Simulation summary

[DFT (r2SCAN)] Pt2Ta (Immm): modulus of elasticity in shear = 112 GPa, modulus of elasticity = 297 GPa
[r2SCAN+rVV10] Sc8Se3S4 (C2/m): modulus of elasticity in shear = 48 GPa, modulus of elasticity = 122 GPa
[DFT (r2SCAN)] Al3BC (P6_3/mmc): modulus of elasticity in shear = 141 GPa, modulus of elasticity = 324 GPa
[DFT (r2SCAN)] Fe2HoGe2 (I4/mmm): modulus of elasticity in shear = 58 GPa, modulus of elasticity = 149 GPa
[DFT (r2SCAN)] Ti3Ba4O10 (Fmm2): modulus of elasticity in shear = 56 GPa, modulus of elasticity = 143 GPa
[DFT (r2SCAN)] cubic Mn7NaO12: modulus of elasticity in shear = 93 GPa, modulus of elasticity = 243 GPa
[r2SCAN+rVV10] Li2ReBr6 (C2/m): modulus of elasticity in shear = 10 GPa, modulus of elasticity = 26 GPa
[DFT (r2SCAN)] Pt2IrThB (P4mm): modulus of elasticity in shear = 72 GPa, modulus of elasticity = 194 GPa